According to DFT-HSE06, sulfur on the selenium site in palladium selenide (Pd5Se2) (space group P-1) (1 out of 8) has a density of states within about 0.4 eV of the Fermi energy of 0.410 states/eV per atom. According to DFT-PBEsol, tantalum on the molybdenum site (site 4 of 4) in intermetallic Mo15Co (space group Pm-3m) (1 out of 30) has a density of states within about 0.4 eV of the Fermi energy of 0.771 states/eV per atom, a DOS spin polarization near E_F of -3.20 %, a total magnetic moment per cell of 3.277 μ_B and a maximum spin magnetic moment on a single atom of 1.299 μ_B. At the rVV10 level, Te substituting for Se (next to 1 Sn and 2 Ta) in VSn2TaSe8 (space group P2/m) (1 in 16) shows a density of states within about 0.4 eV of the Fermi energy of 0.468 states/eV per atom. According to DFT-HSE06, lead on the tin site (5-fold site) in intermetallic Ba2Pd4Sn3Bi (space group C222) (1 out of 9) has a density of states within about 0.4 eV of the Fermi energy of 0.405 states/eV per atom. At the HLE17 level, a neutral nickel-site vacancy in titanium nickel carbide (TiNiC) (space group P-62m) (simulation box of 27 atoms) (remark: doubtful: the average over energy may be far from the value at the Fermi level itself, and can even change the other way) shows a density of states within about 0.4 eV of the Fermi energy of 0.468 states/eV per atom. According to DFT-PBEsol, a neutral scandium interstitial in intermetallic ScTi2Al4 (space group I4/mmm) (simulation box of 28 atoms) has a density of states within about 0.4 eV of the Fermi energy of 0.809 states/eV per atom. According to OFR2, lead on the scandium site in NiAs-type ScTe (1 out of 24) has a density of states within about 0.4 eV of the Fermi energy of 0.805 states/eV per atom. At the SCAN level, zirconium rhodium germanide (ZrRh6Ge4) (space group P-6m2) shows a density of states within about 0.4 eV of the Fermi energy of 0.443 states/eV per atom. At the DFT-PBEsol level, lanthanum on the strontium site (site 1 of 2) in intermetallic Sr2Cu (space group Pnma) (1 out of 16) shows a density of states within about 0.4 eV of the Fermi energy of 0.914 states/eV per atom. At the rVV10 level, Nb2Mn3Pd (space group P63/mmc) shows a density of states within about 0.4 eV of the Fermi energy of 1.002 states/eV per atom. According to DFT-r2SCAN, lead on the silicon site (site 5 of 6) in Si3GeSn2 (space group P3m1) (1 out of 18) has a density of states within about 0.4 eV of the Fermi energy of 0.167 states/eV per atom. According to DFT-r2SCAN, silver on the gold site (next to 9 Au and 3 Cu) in intermetallic Au3Cu2 (space group R-3m) (1 out of 21) has a density of states within about 0.4 eV of the Fermi energy of 0.292 states/eV per atom. According to DFT-r2SCAN, iron on the vanadium site in L12 Rh3V (1 out of 8) has a density of states within about 0.4 eV of the Fermi energy of 0.706 states/eV per atom, a DOS spin polarization near E_F of 4.54 %, a total magnetic moment per cell of 4.797 μ_B and a maximum spin magnetic moment on a single atom of 3.509 μ_B. At the DFT (LDA) level, intermetallic MnFe5Ni4 (space group Pmmm) (remark: doubtful) shows a density of states within about 0.4 eV of the Fermi energy of 1.136 states/eV per atom, a DOS spin polarization near E_F of -10.41 % and a maximum spin magnetic moment on a single atom of 2.394 μ_B. At the HSE12 level, scandium aluminum oxide (Sc6Al2O) (space group Fm-3m) shows a density of states within about 0.4 eV of the Fermi energy of 0.739 states/eV per atom. At the DFT-r2SCAN level, boron on the carbon site in tetragonal YC2 (space group I4/mmm) (1 out of 16) shows a density of states within about 0.4 eV of the Fermi energy of 0.246 states/eV per atom. At the rev-vdW-DF2 level, selenium on the sulfur site (site 7 of 10) in hafnium zirconium niobium sulfide (HfZr3NbS10) (space group P3m1) (1 out of 30) shows a density of states within about 0.4 eV of the Fermi energy of 0.222 states/eV per atom. According to DFT-PBEsol, TaMoSi (space group Pnma) has a density of states within about 0.4 eV of the Fermi energy of 0.664 states/eV per atom. According to DFT-PBEsol, Mn6BSi2 (space group P-62m) has a density of states within about 0.4 eV of the Fermi energy of 0.947 states/eV per atom, a DOS spin polarization near E_F of 41.13 % and a maximum spin magnetic moment on a single atom of 1.859 μ_B. At the DFT-r2SCAN level, chromium hafnium carbide (Cr2Hf2C3) (space group P-1) shows a density of states within about 0.4 eV of the Fermi energy of 0.538 states/eV per atom. According to DFT (LDA), a neutral copper-on-niobium antisite (3-fold site) in CuNb2CS2 (space group P3m1) (simulation box of 24 atoms) has a density of states within about 0.4 eV of the Fermi energy of 0.307 states/eV per atom. At the DFT-HSE06 level, a neutral yttrium-site vacancy (site 2 of 3) in intermetallic Y5Ir2Pb (space group Fmmm) (simulation box of 32 atoms) shows a density of states within about 0.4 eV of the Fermi energy of 0.699 states/eV per atom. According to HISS, Sn substituting for Ta in TaNb2Ge6 (space group C222) (1 in 4) has a density of states within about 0.4 eV of the Fermi energy of 0.277 states/eV per atom. According to DFT-r2SCAN, intermetallic AgZnGa (space group I4mm) has a density of states within about 0.4 eV of the Fermi energy of 0.231 states/eV per atom.